First-principles data

crystal & space group & system & theory & remark & E_f [eV] \\
\hline
cubic NpCo2 & Fd-3m & point defect V_Np[0], Np-rich environment, 24 atoms per supercell & LDA & doubtful: it includes the strain energy of another functional's geometry & 2.09 \\
monoclinic Zr3Nb4N7 & Cm & point defect V_Zr[0] (site 1 of 3), pure-element reservoirs, 42-atom supercell & vdW-DF-cx & doubtful: it includes the strain energy of another functional's geometry & 3.09 \\
tetragonal V2MoMn & P4/mmm & point defect Vac_Mo[0], pure-element reservoirs, 32-atom supercell & OFR2 & doubtful: it includes the strain energy of another functional's geometry & 2.97 \\
YCuSi & P4/nmm & neutral Cu vacancy, 24-atom cell, from the pure elements & PBEsol & - & 1.22 \\
trigonal Sc2AuGa3 & P3m1 & point defect Sc_i[0], pure-element reservoirs, 36-atom supercell & r²SCAN+SOC & doubtful: it includes the strain energy of another functional's geometry & 2.29 \\
cubic V4AlSe8 & F-43m & point defect Se_i[0], pure-element reservoirs, 26-atom supercell & r2SCAN & - & 2.19 \\
Ag6Cu5Al & Amm2 & neutral Cu vacancy (next to 7 Ag and 5 Cu), 36-atom cell, from the pure elements & r²SCAN+D3(BJ) & - & 0.83 \\
AuInSn & P63mc & neutral In vacancy, 24-atom cell, from the pure elements & r2SCAN & - & 0.47 \\
trigonal In6GaAlN8 & P3m1 & point defect N_i[0], pure-element reservoirs, 32-atom supercell & PET-OMat-S (machine-learned potential) & - & 3.39 \\
tetragonal Cu2ZnI4 & I-42m & point defect V_I[0], pure-element reservoirs, 35-atom supercell & r2SCAN & - & 3.27 \\
Hf2GeAs3 & P-4m2 & neutral As vacancy (5-fold site), 24-atom cell, from the pure elements & vdW-DF3-opt1 & doubtful: it includes the strain energy of another functional's geometry & 2.62 \\
monoclinic Hf2Sn2S7Se & Pm & point defect Se_Sn[0] (next to 6 S), pure-element reservoirs, 24-atom supercell & LDA & doubtful: it includes the strain energy of another functional's geometry & 1.75 \\
trigonal TiMo3Ga2C2 & P3m1 & point defect V_Ga[0] (next to 6 Ga and 6 Mo), pure-element reservoirs, 32-atom supercell & HSE06 & doubtful: it includes the strain energy of another functional's geometry & 2.24 \\
rhombohedral SrB2MnO6 & R-3 & point defect V_Sr[0], pure-element reservoirs, 40-atom supercell & SCAN+rVV10 & doubtful: it includes the strain energy of another functional's geometry & 11.53 \\
orthorhombic La2PtAuZn4 & Amm2 & point defect V_La[0] (next to 3 Au and 10 Zn), pure-element reservoirs, 32-atom supercell & PET-MAD-S 1.6 (machine-learned potential) & - & 2.54 \\
trigonal AlGaN2 & P3m1 & point defect V_Al[0] (site 1 of 2), pure-element reservoirs, 32-atom supercell & LDA & doubtful: it includes the strain energy of another functional's geometry & 9.70 \\